First-principles data

Formula, Symmetry, System, Functional, Remark, Result
copper niobium fluoride CuNbF6, Fm-3m, "(111)-oriented surface, terminated by a half-occupied layer of Cu over 3 F", DFT-r2SCAN, -, empty surface states below conduction bottom 0.16 eV; tensile surface stress averaged over directions 0.1 N/m
silver mercury gallium selenide AgHg2GaSe4, I-42m, "(110)-oriented surface, terminated by a half-occupied layer of Hg over Se", r²SCAN+rVV10, -, outer atoms move out from slab middle (Hg) -0.96 Å
clinopyroxene MgGeO3, C2/c, "interstitial Mg, in the growth that favours it most", r²SCAN with HSE06 band edges, further charges may be stable, formation energy with Fermi level in mid gap 2.77 eV
Sr3Ga3SbSi2O14, P321, "F on O's site, site 2d at 1/3 2/3 0.78", r²SCAN with HSE06 band edges, -, unpaired electrons (charge +1) 0.00; unpaired electrons (charge 0) 1; unpaired electrons (charge -1) 0.00
C15H15NSe2, P-1, hole self-trapping, r²SCAN+rVV10, -, trapping energy 0.03 eV; level above valence band 0.12 eV; distortion energy 0.09 eV
Sr(SCN)2, C2/c, Li on Sr's site, r²SCAN with HSE06 band edges, further charges may be stable, transition level above valence band (0/-1) 1.32 eV; transition level below conduction band (0/-1) 3.69 eV
La4O4Se3, Amm2, "(010) surface, ending in Se (out of La4O4Se3) over La4O4Se (out of La4O4Se3) and La4O4Se3, from the bulk band edges", DFT-r2SCAN, -, ionization potential 5.06 eV
Cu3 P1 S1 Se3, Cm, "(001)-oriented surface, terminated by a half-occupied layer of Cu over 2 Se, from the bulk band edges", DFT-r2SCAN, -, ionization potential 4.53 eV